Simulation summary

compound, case, theory, remark, relative energy of the upright or heaped isomer with respect to the flat-lying isomer [eV]
a 4-atom Nb cluster on α-cristobalite SiO2(101) with 4.9 single silanols per nm², unreacted with the surface, r2SCAN+rVV10, "this method missed its lab check; may include a change of the surface itself; rests on an intact structure that is metastable against reacting with the surface; a lower structure may have been missed; the program warned about an electronic state; the heaped form may be barely stable, or a saddle", 0.54